We ran DFT-r2SCAN on the Re$_\text{Al}$ defect in aluminum diboride (AlB$_{2}$) (P$\bar{3}$m1, no. 164) (on 1 of 18 sublattice sites) and found that its density of states within about 0.4 eV of the Fermi level is 0.129 states/eV per atom. We ran TPSS on the Ga$_\text{Ge}$ defect in Mo$_{2}$GeSi$_{3}$ (P4mm, no. 99) (on 1 of 4 sublattice sites) and found that its density of states within about 0.4 eV of the Fermi level is 0.223 states/eV per atom. When the Mo$_\text{Ta}$ defect in Cr$_{4}$TaSc (F$\bar{4}$3m, no. 216) (25% Mo substitution) is calculated with r2SCAN+rVV10, the density of states within about 0.4 eV of the Fermi level is 0.557 states/eV per atom. When the Si$_\text{Sb}$ defect in InCa$_{3}$NSb$_{2}$ (Immm, no. 71) (on 1 of 10 sublattice sites) is calculated with DFT-r2SCAN, the density of states within about 0.4 eV of the Fermi level is 0.254 states/eV per atom. We ran TPSS on Al$_{4}$Ga$_{2}$PdY (P4/mmm, no. 123) and found that its density of states within about 0.4 eV of the Fermi level is 0.219 states/eV per atom. When HfPd4Te5Se5 (P3m1) is calculated with rev-vdW-DF2, the density of states within about 0.4 eV of the Fermi level is 0.451 states/eV per atom. We ran DFT-r2SCAN on the neutral Sc$_\text{Bi}$ defect in BiSnSc$_{4}$N$_{2}$ (P$\bar{6}$m2, no. 187) (periodic cell with 32 atoms) and found that its density of states within about 0.4 eV of the Fermi level is 0.502 states/eV per atom. We ran r2SCAN+D3(BJ) on the neutral Y$_\text{i}$ defect in Y$_{4}$AsSe$_{3}$ (Pm$\bar{3}$m, no. 221) (periodic cell with 32 atoms) and found that its density of states within about 0.4 eV of the Fermi level is 0.429 states/eV per atom.